{"formula": "IrMn₃", "case": "(0001)-oriented film, ~8 Å thick, outermost Mn replaced by Al", "xc": "LDA", "density of states within about 0.2 eV of the Fermi level [states/eV per atom]": 0.955}
{"formula": "NbSnS4", "sg": "P2/m", "xc": "r2SCAN+D3(BJ)-ATM", "density of states within about 0.2 eV of the Fermi level [states/eV per atom]": 0.443}
{"formula": "Si-II", "case": "(1 1 0)-oriented surface, t_film = 11.8 Å", "xc": "GGA-PBEsol", "density of states within about 0.2 eV of the Fermi level [states/eV per atom]": 0.430}
{"formula": "ZrNbS₂Te₂", "sg": "P2/m, No. 10", "case": "two-dimensional (2D) nanosheet, 2L", "xc": "optB88-vdW", "remark": "doubtful: the k-mesh, or the interpolation on it, may be too coarse", "density of states within about 0.2 eV of the Fermi level [states/eV per atom]": 0.609}